Computed values

## c-silicon, W(i) defect
r²SCAN with HSE06 band edges results
remark: a lower state may be missing
q_min (lowest stable charge state): 0.00 e

## MoN(CO)2* → Mo(CO)2* + N* on the Mo/N-terminated β-Mo2N(001) surface
RPBE//rev-vdW-DF2 results
remark: the barrier may be far too high, as the path may not begin at the reactant's lowest pose
activation energy from the adsorbed reactant: 1.07 eV

## 4H-SiC(0001) with 1 ML of OH (one atop each surface Si), MoF6 adsorbed, 0.98 nm² of surface per supercell
r²SCAN+rVV10 results
remark: an electron probably moves on adsorption; on the hexagonally stacked one of this polytype's two terraces
adsorption-induced change in cell dipole moment, positive with the positive end outward: -0.29 e Å
ZPE correction to the adsorption energy: -0.02 eV
ΔS_ads (harmonic, 250 °C, 1 bar): -130 J/(mol K)

## clean Ru(0001), NH3 adsorbed on a full inhibitor layer of acetylacetone (enol) (bound by Hacac → C5H7O2* + ½ H2; 2.5 per nm²), 1.57 nm² of surface per supercell
r²SCAN+rVV10 results
d_min(N_molecule–Ru_surface): 2.19 Å
d_min(H_molecule–O_surface): 1.76 Å
d_min(N_molecule–H_surface): 2.31 Å
total Bader charge of the adsorbed molecule: 0.15 e

## Ru(chd)(CO)3 adsorbed on Al-terminated RuAl(100) precovered with 14.9 Al per nm², 1.61 nm² cell, chd: 1,3-cyclohexadiene
rev-vdW-DF2 results
remark: the surface itself rearranges; the layer is metastable
q_Bader(ads): -3.06 e
work function change upon adsorption, ΔΦ: -0.51 eV
highest harmonic vibrational frequency of the adsorbate: 3097 cm-1

## low-density a-InGaZnO4 model with ρ = 5.24 g·cm⁻³, Ga atom (bonded to 4 O; 3.32 Å from the defect) at an O vacancy holding two H (charge 0; as two H on metals; the missing O was bonded to 2 In and 2 Zn; nearest metals Zn at 2.1 Å, In at 2.2 Å, Zn at 2.6 Å, In at 3.2 Å and Ga at 3.4 Å)
r²SCAN results
remark: not checked against measurements; a learned potential made the glass; includes a lasting rearrangement of the glass; with the core hole its sign may differ
initial-state Ga 1s binding energy relative to the average for gallium in the defect-free film: 0.34 eV
Ga 1s BE shift (initial state only, same atom, defective minus pristine): 0.07 eV

## SiClF3 adsorbed on Si-terminated IrSi(011) (axes b < a < c)
rev-vdW-DF2 results
remark: this method missed its lab check on binding energies
ΔG_ads (harmonic approximation, 200 °C, 10 Pa): 0.85 eV
ΔG_ads (harmonic approximation, 300 °C, 10 Pa): 1.08 eV
ΔG_ads (harmonic approximation, 400 °C, 10 Pa): 1.30 eV

## Mo(111) with adsorbed MoI
rev-vdW-DF2 results
remark: this method missed its lab check
formation energy E_f with respect to solid molybdenum and gaseous HI and H2: -2.34 eV

## SiOCN glass (H atomic fraction 11%, model stoichiometry Si40O40N18C10H14), one CO molecule, at one cell's bottleneck, in a ring of 11 Si, 1 C, 3 N and 7 O atoms, centred 2.24 Å from the nearest atom of the undisturbed glass, closest contact C to H 2.34 Å
PBE0-D3(BJ) on r²SCAN+rVV10 geometries results
remark: not checked against measurements; the glass is a bond-switching model; for the intact gas, which may also react with the glass
energy barrier for permeation from the gas phase to the highest saddle point on the most favourable path through the glass: 0.10 eV
percolation barrier for diffusion through the glass, measured from the deepest site: 0.48 eV

## amorphous SiO2 with one OH group to six Si (modelled as Si36O75H6), reaction Si-O + HCl → Si-Cl + H-O of one molecule with one Si-O bond, at one 1.59 Å bond picked as typical, with the attacked Si bonded to 4 O, and the leaving O to 2 Si at an angle of 172° to the bond, at the transition state
r²SCAN+rVV10 results
remark: the glass is a bond-switching model; the attacked bond doesn't fully break
partial-Hessian imaginary frequency (remaining host atoms fixed): 157 cm-1
Si···O separation of the attacked centre and the leaving atom: 1.81 Å
Si(attacked)–Cl(molecule) distance: 2.47 Å
distance of the transferred hydrogen atom from the molecule's chlorine atom: 2.30 Å
d(O_leaving–H_transferred): 0.99 Å

## initially bare Si0.5Ge0.5(100), with buckled dimers (p(2×2)), after adsorbing 9.8 F per nm², reaction F(g) → F(surface), periodic surface cell, 1.23 nm² in area
rev-vdW-DF2//r²SCAN+rVV10 results
remark: r2SCAN+rVV10 missed its lab check on metals; a rebuilt layer, which a real surface needn't reach; one random arrangement of the alloy
cumulative average reaction energy up to this coverage, starting from zero: -5.44 eV

## one F atom replacing one O atom in amorphous In-Ga oxide (In:Ga atomic ratio 1:2), O site originally coordinated by two Ga (1.81, 1.86 Å) and one In (2.06 Å), Fermi level at the CBM, referenced to ½F2 and ½O2
HSE06 (relaxed in HSE06) results
remark: a learned potential made the glass; not checked against measurements; one site in one model
ΔEf (charge +1): -0.14 eV

## vacuum-separated ZrO2 (100) slab containing 6 cation layers and constructed from the monoclinic structure (space group P21/c), O-to-N exchange at 3:2, 1× per face per 28 Å² cell
r²SCAN+rVV10 results
remark: not checked against measurements; the k-mesh can miss a band edge
electron affinity (EA) based on the bulk conduction band edge, averaged over the top and bottom surfaces: 1.78 eV

## a-Al2O3 with a surface OH coverage of 7.2 per nm², reaction O-H* + MoCl5 → O-MoCl4* + HCl at a full inhibitor layer of methanesulfonic acid (bound by MeSO3H + OH* → CH3SO3* + H2O; 3.6 per nm²), 1.11 nm² of surface per supercell
r²SCAN+rVV10 results
remark: not checked against measurements; a surface atom is drawn up, over an unknown barrier; an unconfirmed saddle; one patch of a glass that a learned potential made; other bonds change too; the slab has a lower form
transition-state energy referenced to the reactants at infinite separation: 0.75 eV
reaction barrier from the adsorbed state: 1.90 eV
change in transition-state energy on inhibition, inhibited minus uninhibited, most favourable site on each surface: 2.07 eV

## the reaction CNH2* → NH2* + C* on Si-terminated MnP-type RhSi(011) (axes b < a < c)
optB88-vdW//rev-vdW-DF2 results
remark: the same calculation in rev-vdW-DF2 missed its lab check
activation energy from the adsorbed reactant: 1.39 eV

## amorphous oxide with a metal composition of In:Ga:Zn = 3:1:1, Ga atom (bonded to 4 O; 3.27 Å from the defect) at interstitial H (charge -1; as a hydroxyl; nearest metals In at 2.4 Å, In at 2.5 Å, In at 2.9 Å, Ga at 2.9 Å and Ga at 3.3 Å)
r²SCAN results
remark: not checked against measurements; a learned potential made the glass; metals trap two of the electrons, and in HSE06 such forms are almost never as stable as charge +1; without the cell's charged background, about 0.2 eV higher per unit of positive charge; with the core hole its sign may differ
initial-state Ga 1s binding energy relative to the average for gallium in the defect-free film: 0.41 eV
Ga 1s BE shift (initial state only, same atom, defective minus pristine): 0.08 eV

## amorphous SiO2 with 4.1 OH per nm², reaction O-H* + MoCl5 → O-MoCl4* + HCl at a full inhibitor layer of (tert-butyl)(dimethylamino)dimethylsilane (bound by SiMe2(tBu)(NMe2) + H* → SiC6H15* + C2H7N; 2.1 per nm²), less one molecule per cell,, 1.45 nm² cell
optB88-vdW//r²SCAN+rVV10 results
remark: not checked against measurements; one patch of a glass that a learned potential made; the slab has a lower form
transition-state energy referenced to the reactants at infinite separation: -0.05 eV
reaction barrier from the adsorbed state: 0.88 eV
change in transition-state energy on inhibition, inhibited minus uninhibited, most favourable site on each surface: 0.57 eV
reaction energy from the separated reactants to the adsorbed products: -0.62 eV
E(separated products) − E(separated reactants): -0.04 eV

## NH2(ads) on bare monoclinic-phase HfO2(-111), non-dissociative adsorption, θ = 0.76 nm⁻²
rev-vdW-DF2//r²SCAN+rVV10 results
remark: not checked against measurements
adsorption energy E_ads (negative = exothermic): -1.33 eV

## Rh(111) with adsorbed CH3CH(CH2)OH
RPBE//rev-vdW-DF2 results
remark: the same calculation in rev-vdW-DF2 missed its lab check
ΔE_form with CH4, H2O and H2 gases as the energy reference: 3.29 eV

## amorphous oxide with a metal composition of In:Ga:Zn = 2:3:1, O atom (bonded to 3 In; 3.29 Å from the defect) at an O vacancy holding one H (charge +1; as H on metal; the missing O was bonded to 2 In, 1 Ga and 1 Zn; nearest metals Ga at 1.8 Å, In at 2.1 Å, Zn at 2.5 Å, In at 2.5 Å and In at 3.6 Å)
r²SCAN results
remark: such values missed their lab check; a learned potential made the glass
¹⁷O quadrupolar coupling constant C_Q: -4.79 MHz
asymmetry parameter of the nuclear quadrupole interaction: 0.71

## wurtzite GaN with 16.7% Mg and 16.7% Ti on the cation sublattice, film orientation (0001), 0% biaxial strain, Ga32Mg8Ti8N48 simulation cell, one quasi-random structure
GGA-PBEsol results
remark: not checked against measurements
ε11^S (static, ⊥ c): 11.51
low-frequency dielectric constant for E ∥ c, clamped cell: 13.41

## AlMe3 adsorbed on bare β-Si3N4(10-10), coverage 0.76 per nm², reacted: split into AlCH3 (on N) and 2 × CH3 (on Si), 2 Al-C bonds opened
r²SCAN+rVV10 results
nonlocal correlation contribution to the adsorption energy (dispersion): -0.34 eV

## gaseous RhS⁺, quintet, cation of: rhodium monosulfide
PBE0-D3(BJ)//ωB97X-D3(BJ) results
remark: the triplet is spin-contaminated, so the true gap may differ much
ΔE(quintet → triplet) excluding zero-point energy: 0.28 eV

## reaction Ir(cod)(Cp)* → Ir(cyclo[CCH2CH2CHCHCH2CH2CH])(Cp)* + H* on Ir(111), cod: 1,5-cyclooctadiene
rev-vdW-DF2 results
transition-state C–H bond length for the bond being broken: 1.35 Å
TS imaginary mode frequency with a frozen slab (absolute value): 222 cm-1
Q_ads^TS (Bader, net): 0.15 e
ZPE correction to Ea,fwd: -0.18 eV

## splitting of surface-bound Al(N(CH3)2)I into adsorbed Al(N(CH3)2) and one iodine adatom on an Al3Ta(110) slab terminated by aluminum
rev-vdW-DF2 results
remark: this method puts whole depositions too far uphill
ΔEr (each adsorbed species calculated separately): 0.65 eV

## Ni2Si in Pnma, H trapped at a vacancy of Ni, the lowest of the inequivalent Ni sites
RPBE on rescaled r²SCAN geometries results
remark: not checked against measurements; includes the vacancy's move to another kind of site
log10 of the vacancy concentration per host atom required to trap 50% of the H at 100 °C: -4.9
log10 of the vacancy concentration per host atom required to trap 50% of the H at 400 °C: -3.0
log10 of the vacancy concentration per host atom required to trap 50% of the H at 800 °C: -2.1

## zinc blende AlN with Dy on 4.17% of the cation sites, stress-free, one quasi-random Al46Dy2N48 cell
r²SCAN results
remark: not checked against measurements
lattice constant a: 4.408 Å

## gas-phase reaction SeCl(OSiMe3) → SeCl + OSiMe3
r²SCAN-D4//PBE0-D3(BJ) results
remark: not checked against measurements
bond-breaking enthalpy at 298 K: 263.1 kJ/mol

## polar orthorhombic ZrO2 (space group 29) with cation-site Lu at 12.5% and compensating O vacancies on 3.12% of the O sublattice, zero stress, single Zr28Lu4O62 SQS, lowest-energy unconstrained switching path found, 32 f.u. reversed
r²SCAN+rVV10 results
remark: not checked against measurements
energy barrier for polarization reversal: 5.5 meV per formula unit

## reaction cyclo[C(CF3)CHC(CF3)OSiHO]* → SiHOC(CF3)(CHC(CF3)(O))* on Cu(111)
r²SCAN+rVV10//rev-vdW-DF2 results
remark: the same calculation in rev-vdW-DF2 missed its lab check
activation energy from the adsorbed reactant: 0.94 eV

## unfunctionalized TiN(100), ordered monolayer of the alkyne C14H26 (R-C≡CH → RCC* + ½ H2, R = dodecyl), surface density 3.74 molecules per nm², 1 in each cell
BEEF-vdW on rev-vdW-DF2 geometries results
remark: this kind of calculation missed its lab check; such changes were mostly too negative
work function shift ΔΦ on coating: 0.83 eV

## (01-12) InF3, reaction In* + 3 F* + 2 Si(CH3)3(OCH3)(g) → In vacancy + InF(OCH3)2(g) + 2 SiF(CH3)3(g) at a top In atom (originally bonded to 6 F), periodic surface cell, 1.17 nm² in area
ωB97M-V//r²SCAN+rVV10 results
remark: r2SCAN+rVV10 missed its lab check on which materials etch
net reaction energy per atom removed: 4.50 eV